Simulation summary

When Cl₅NiRb₂ in I4mm is calculated with HISS, the net magnetic moment μ is 0.12 Bohr magnetons per atom.

When IrSr₂ in C2/m is calculated with DFT-PBEsol, the density of states N(E) averaged over approximately EF ± 0.2 eV is 0.561 states/eV per atom, the total energy with respect to the Fm3̄m structure is -73.49 meV per atom, the GH is 14.99 GPa, the isotropic Young's modulus in the Voigt–Reuss–Hill (VRH) scheme is 38.86 GPa, the Poisson's ratio (Voigt–Reuss–Hill average) is 0.296 and the vL (polycrystal) is 2.780 km/s.

We ran HSE03 on Hg₆Mg₂Sr in Immm and found that its calculated band gap Eg is 0.00 eV.

When silver aluminium sulfide in P4̄m2 is calculated with DFT-PBEsol, the D_calc is 3.998 g/cc and the mean distance to the closest neighbouring atom is 2.332 angstrom. As measured, AgAlS2 (chalcopyrite, I-42d) has a density of 3.94 g/cm³.